We ran r2SCAN+U on SrCuVO4(OH) (space group P212121) and found that its 1s orbital population per H atom (occupied states) is 0.3 and its centroid of the occupied H 1s PDOS (E_VBM = 0) is -6.24 eV. When Bi8Zn3Ba4 (space group P-4m2, tetragonal) is calculated with r2SCAN+rVV10, the 5p orbital population per Ba atom (occupied states) is 6.0, the occupied Ba 5p band centre relative to EF is -13.59 eV, the 3d orbital population per Zn atom (occupied states) is 10, the occupied Zn 3d band centre relative to EF is -7.55 eV, the 6s orbital population per Bi atom (occupied states) is 1.9 and the occupied Bi 6s band centre relative to EF is -10.52 eV. When Pa2InSe6 (space group C2/m, monoclinic) is calculated with r2SCAN+rVV10, the 5s orbital population per In atom (occupied states) is 1.0, the occupied In 5s band centre relative to EF is -6.68 eV, the 5p orbital population per In atom (occupied states) is 1.6, the 6d orbital population per Pa atom (occupied states) is 2.6, the 5f orbital population per Pa atom (occupied states) is 1.7 and the occupied Pa 5f band centre relative to EF is -1.63 eV. When GaNi9Nb2 (space group P4/mmm, tetragonal) is calculated with r²SCAN, the 4d orbital population per Nb atom (occupied states) is 4.4, the occupied Nb 4d band centre relative to EF is -4.00 eV, the 3d orbital population per Ni atom (occupied states) is 8.8, the occupied Ni 3d band centre relative to EF is -2.65 eV, the 4s orbital population per Ga atom (occupied states) is 1.3 and the occupied Ga 4s band centre relative to EF is -7.89 eV. We ran r²SCAN on Zn9Rh4Ti11 (space group Cmmm, orthorhombic) and found that its 3d orbital population per Ti atom (occupied states) is 3.1, its occupied Ti 3d band centre relative to EF is -1.75 eV, its 4d orbital population per Rh atom (occupied states) is 8.3, its occupied Rh 4d band centre relative to EF is -3.49 eV, its 3d orbital population per Zn atom (occupied states) is 9.9 and its occupied Zn 3d band centre relative to EF is -7.25 eV. We ran r2SCAN+rVV10 on VTaCsS5 (space group P-1, triclinic) and found that its 5p orbital population per Cs atom (occupied states) is 6.0, its centroid of the occupied Cs 5p PDOS (E_VBM = 0) is -8.05 eV, its 5d orbital population per Ta atom (occupied states) is 3.5, its 3d orbital population per V atom (occupied states) is 3.7, its centroid of the occupied V 3d PDOS (E_VBM = 0) is -2.62 eV and its 3p orbital population per S atom (occupied states) is 4.6. We ran r²SCAN on DyIrSi (space group Pnma) and found that its 5d orbital population per Dy atom (occupied states) is 2.3, its occupied Dy 5d band centre relative to EF is -2.91 eV, its 5d orbital population per Ir atom (occupied states) is 8.0, its occupied Ir 5d band centre relative to EF is -3.22 eV, its 3p orbital population per Si atom (occupied states) is 2.9 and its occupied Si 3p band centre relative to EF is -3.72 eV. When Zn4MgCa2Ge3 (space group P-4m2, tetragonal) is calculated with r²SCAN, the 3d orbital population per Zn atom (occupied states) is 10, the occupied Zn 3d band centre relative to EF is -7.84 eV, the 4s orbital population per Ge atom (occupied states) is 1.7, the occupied Ge 4s band centre relative to EF is -8.93 eV, the 4p orbital population per Ge atom (occupied states) is 4.2 and the occupied Ge 4p band centre relative to EF is -3.01 eV.